PBEsol on HSE06 geometries gives a pair made of a substitutional Si impurity at the Al site and a H interstitial in α-Al$_{2}$O$_{3}$ (charge +1, spin 1/2, about C1 symmetry, nucleus: Al with 6 O at 1.87 to 2.00 Å and 1 H at 1.91 Å, 1.91 Å from the atom with the most spin) (remark: this charge is never the stable one) a ²⁷Al C$_{Q}$ of -1.18 MHz and a net unpaired spin inside the atomic Voronoi polyhedron of 0.009 electrons.

r2SCAN on HSE06 geometries predicts that a substitutional C impurity at the N site in wurtzite AlN (P6$_{3}$mc, hexagonal) (charge +2, spin 1/2, about Cs symmetry, nucleus: Al with 3 N at 1.85 to 1.88 Å and 1 C at 1.95 Å, 1.95 Å from the atom with the most spin) (remark: this charge is never the stable one; the ground state is unsure) has a ²⁷Al C$_{Q}$ of 4.80 MHz and a net unpaired spin inside the atomic Voronoi polyhedron of 0.003 electrons.